First-principles data

Within TASK, SrNaN [I4mm] is found to have an electron band mass of 0.26 m_e.

Within r2SCAN, Ti3InC [Cmmm] is found to have a crystallographic density Dx of 5.694 g/cm³, an average nearest-neighbor distance of 2.266 Å, an a-axis length of 8.539 Å, a length of lattice vector b of 11.84 Å, a lattice parameter c of 3.120 Å and a C-site bond length averaged over the 6 nearest neighbours of 2.110 Å.

Within PBEsol+D3(BJ), Au3SF2 [Immm] (+0.8% uniaxial strain along [100]) is found to have a computed electronic band gap of 0.00 eV.

Y3IrNi2Al3 [P-62m] (on the lattice of Y3IrPd2Al3) was studied in r2SCAN, where its phonon-induced electrical resistivity parallel to the basal plane at 300 K equals 105.7 μΩ cm, its phonon resistivity ρph parallel to c at T = 300 K equals 33.71 μΩ cm, its electron-phonon coupling strength λ equals 0.831 and its conduction-electron mean free path at 300 K equals 3.019 nm.

Within BEEF-vdW, Zr₂V₃Al [R-3m, no. 166] is found to have a volume per atom of 17.0 Å^3/atom.

AlB2-type hafnium diboride was studied in HSE06 (remark: without LO-TO splitting), where its highest Γ-point phonon frequency equals 830 1/cm.

Within HSE06+D3(BJ), lanthanum bromide (LaBr₃) [Cmcm, no. 63] is found to have a computed electronic band gap of 3.73 eV. Experiment gives LaBr3 (P63/m) a band gap of 5.3 eV.

Within HSE06+BSE, LaAlF₆ [Fm-3m, no. 225] (remark: doubtful) is found to have an Eb (lowest direct exciton) of 2.875 eV, an EX (lowest bright state) of 6.591 eV and a BSE refractive index at 589 nm of 1.418.

VCu₃ [Pm-3m, no. 221] was studied in EV93, where its mean density of states in a window of roughly ±0.2 eV centred on EF equals 0.603 states/eV per atom, its mean Fermi velocity ⟨vF⟩ equals 3.733 10⁵ m/s, its near-EF spin polarization equals -13.06 % and its maximum site-projected spin moment equals 2.194 Bohr magnetons.

KBaSb [P6₃/mmc, no. 194] was studied in HSE06, where its electron band mass equals 0.26 m_e.

RhCu₃ [Pmmm, no. 47] was studied in r2SCAN, where its mean density of states in a window of roughly ±0.2 eV centred on EF equals 0.850 states/eV per atom, its mean Fermi velocity ⟨vF⟩ equals 3.420 10⁵ m/s, its isotropically averaged Drude plasma energy equals 5.857 eV and its ρ0λ averaged over transport directions equals 7.120 10⁻¹⁶ Ω m².

Ag₂CuAsS₄ [I-4, no. 82] was studied in PBEsol, where its softest optical mode frequency at q = 0 (negative if unstable) equals 20.97 1/cm, its lattice thermal conductivity at 300 K, averaged over x, y and z equals 0.609 W m-1 K-1, its κL perpendicular to c at 300 K equals 0.642 W m-1 K-1, its lattice contribution to the c-axis thermal conductivity at 300 K equals 0.545 W m-1 K-1 and its directionally averaged lattice thermal conductivity at 300 K without isotope scattering equals 0.610 W m-1 K-1.

MgAl₅ [P-62m, no. 189] was studied in HSE06, where its computed electronic band gap equals 0.00 eV.

TlSbTeO₆ [P312, no. 149] (+1% biaxial strain in the (0001) plane) was studied in PBEsol (remark: without LO-TO splitting), where its highest Γ-point phonon frequency equals 634 1/cm.

D019 WIr₃ was studied in PBEsol, where its mean density of states in a window of roughly ±0.4 eV centred on EF equals 0.550 states/eV per atom.

Zn₄GaSi [Pmmm, no. 47] (on the lattice of Zn4GaAl) was studied in r2SCAN, where its mean density of states in a window of roughly ±0.2 eV centred on EF equals 0.291 states/eV per atom, its isotropically averaged Drude plasma energy equals 10.43 eV and its ρ0λ averaged over transport directions equals 6.913 10⁻¹⁶ Ω m².